{"compound": "amorphous indium-gallium oxide (2:1 In:Ga)", "system": "Ga atom (bonded to 4 O; 2.77 Å from the defect) at an O vacancy with one H 2.6 Å away (charge -1; as H on metal; the missing O was bonded to 3 In and 1 Ga; the metals nearest to the vacant site are In at 1.7 Å, Ga at 2.2 Å, In at 2.2 Å, Ga at 2.5 Å and Ga at 3.5 Å)", "method": "r²SCAN", "remark": "not checked against measurements; a learned potential made the glass; metals trap two of the electrons, and in HSE06 such forms are almost never as stable as charge +1; without the cell's charged background, about 0.2 eV higher per unit of positive charge; with the core hole its sign may differ", "initial-state Ga 1s binding-energy shift (relative to its element's mean in the defect-free film) [eV]": 0.03, "initial-state Ga 1s binding-energy shift (relative to the same atom without the defect) [eV]": -0.05}